Calculated properties

crystal & space group & theory & bulk modulus B$_{0}$ [GPa] \\
\hline
C12H10Cd2N16 & P-1 & r²SCAN+rVV10 & 17 \\